[PBEsol] Sc4In3Te [No. 65]: density of states within about 0.2 eV of the Fermi level = 0.707 states/eV per atom
[HSEsol] HgIn4P4Te [R3m]: theoretical band gap = 0.23 eV
[PET-OMat-S (machine-learned potential)] LaPdAl5 [No. 123]: bulk modulus = 79 GPa
[rVV10] SnI3F [No. 62], under 4.5 GPa: volume = 29.9 Å³/atom
[r2SCAN] Ga2BiSbO8 [No. 71]: bulk modulus = 198 GPa
[PET-MAD-S 1.6 (machine-learned potential)] lead bromide chloride [No. 65]: volume = 36.1 Å³/atom
[r2SCAN] CaLa2GeO6 [R-3]: hole mass (harmonic mean over directions) = 1.392 m_e, shear modulus (Hill average) = 56.44 GPa, Young's modulus (Hill average) = 149.3 GPa, elastic constant C11 = 245.6 GPa, elastic constant C12 = 100.4 GPa
[LDA] Rh2CoPtAl4 [No. 166], ε_biax = +2% in the (0001) plane: theoretical band gap = 0.00 eV
[PET-MAD-S 1.6 (machine-learned potential)] TlGaTe2 [Ama2] (remark: without LO-TO splitting): top optical phonon = 246 cm-1
[PET-OMat-S (machine-learned potential)] ordered RuNiGe1.5Si0.5 [No. 6]: bulk modulus = 153 GPa
[HSE06] Mg5MnPt6 [No. 71] (remark: not the ground state): net moment = 0.39 μB/atom
[PET-OMat-S (machine-learned potential)] MnAgIn2Te4 [I-42m]: lowest optical phonon at the zone centre (negative if imaginary) = 33.67 cm⁻¹
[rSCAN] CrMn2AlB4 [No. 47]: density of states within about 0.2 eV of the Fermi level = 0.495 states/eV per atom
[MACE-MPA-0 (machine-learned potential)] NiCoSi4 [R-3m]: energy of formation = -0.43 eV/atom
[r2SCAN+rVV10] SnSb4Te7 [No. 164] (remark: doubtful: the gap is so narrow that the bands may be inverted): hole mass (harmonic mean over directions) = 0.077 m_e
[HSE06+D3(BJ)] C5H5NO3 [No. 62], under 1 GPa: theoretical band gap = 4.98 eV